At the r2SCAN level, TaVS5 (space group P-1, No. 2) (remark: without LO-TO splitting) shows a highest zone-center phonon frequency of 451 cm-1.
According to PBEsol, TiSnO4 (space group Cmmm) (remark: without LO-TO splitting) has a highest zone-center phonon frequency of 761 cm-1.
According to HSE06, CdZn3Se4 (space group R3m) (remark: without LO-TO splitting) has a highest zone-center phonon frequency of 235 cm-1.
According to PET-MAD-S 1.6 (machine-learned potential), RhPtZnCd (space group Pmmm) (remark: without LO-TO splitting) has a highest zone-center phonon frequency of 238 cm-1.